Computed values

Si(CH3)3(OH) adsorbed on W(110)
functional: optB88-vdW//rev-vdW-DF2
remark: the same calculation in rev-vdW-DF2 missed its lab check on binding energies
harmonic ΔG_ads at 200 °C, 10 Pa: 0.15 eV
harmonic ΔG_ads at 300 °C, 10 Pa: 0.40 eV
harmonic ΔG_ads at 400 °C, 10 Pa: 0.65 eV

amorphous GaZnO_x (Ga/Zn = 1/2), O atom (bonded to 3 Ga; 2.98 Å from the defect) at an O vacancy (charge +2; the missing O was bonded to 1 Ga and 3 Zn; nearest metals Zn at 2.3 Å, Zn at 2.4 Å, Zn at 2.7 Å, Ga at 3.0 Å and Ga at 3.5 Å)
functional: HSE06 on r²SCAN geometries
remark: such values missed their lab check; a learned potential made the glass
¹⁷O C_Q: 5.32 MHz